DFT results

| Crystal | Case | Theory | Remark | Result |
|---|---|---|---|---|
| amorphous In-Ga-Zn-O (In:Ga:Zn = 5:1:6) | In atom (neighbours O at 2.06, 2.07, 2.13, 2.24 and 2.26 Å; nearest metal Zn at 3.00 Å; 4.82 Å from the defect) at an O vacancy (charge +1; the missing O was bonded to 2 In and 2 Zn; nearest metals In at 2.0 Å, Zn at 2.0 Å, In at 2.5 Å, Zn at 2.7 Å and Zn at 3.1 Å) | HSE06 on r2SCAN geometries | a learned potential made the glass; it may ionize in a larger cell; this form is never the stable one in HSE06 | integrated s spin density within the atom's PAW sphere 0.006 electrons; n<sub>p</sub>↑ − n<sub>p</sub>↓ within the atomic PAW sphere 0.002 electrons; n<sub>d</sub>↑ − n<sub>d</sub>↓ in the atom's PAW sphere 0.000 electrons |
| amorphous InGaZnO4 | Ga atom (neighbours O at 1.78, 1.85 and 1.87 Å; H at 1.63 Å; nearest metal Zn at 2.87 Å; 1.63 Å from the defect) at an O vacancy holding one H (charge +1; as H on metal; the missing O was bonded to 2 In, 1 Ga and 1 Zn; nearest metals Ga at 1.7 Å, In at 2.4 Å, Zn at 2.6 Å, In at 2.8 Å and Zn at 3.2 Å) | r²SCAN | such values missed their lab check; a learned potential made the glass | nuclear quadrupole coupling constant C_Q of ⁷¹Ga 10.9 MHz; asymmetry η<sub>Q</sub> of the quadrupole coupling tensor 0.62 |
| reaction in which H<sub>2</sub>O<sub>2</sub> in water oxidizes the gallium–antimony bond of the GaSb model cluster GaCl<sub>2</sub>(H<sub>2</sub>O)-SbH<sub>2</sub> | 3 extra explicit H2O, [etchant] = 1 M, multistep oxidation pathway | ωB97M-V/C-PCM//B3LYP-D4 | this method missed its lab check; includes the metal's uptake of water; the metal may hold too few waters | Gibbs free energy of the reactant complex relative to the separated reactants at 25 °C 11.2 kJ/mol; Gibbs energy of the intermediate relative to the separated reactants (with the bond whole and no new group other than water on the metal after the oxidant has split, 25 °C) -232.8 kJ/mol; Gibbs energy of the second transition state relative to the separated reactants (Ga-O forms and Ga-Sb breaks, 25 °C) -237.0 kJ/mol; G(product complex) − G(separated reactants) at 25 °C -332.9 kJ/mol |
| N vacancy with added Cl near the interface of SiO2 on Si3N4 | at a depth of 1.1 Å in amorphous SiO<sub>2</sub> from interface 1 | HSE06 | one site in one model | total spin magnetization in charge state 0 0.00 μ_B; shortest bond distance from the Cl atom, to a neighbouring Si, charge state 0 2.127 Å; IAO charge of the Cl atom, charge state 0 -0.09 e |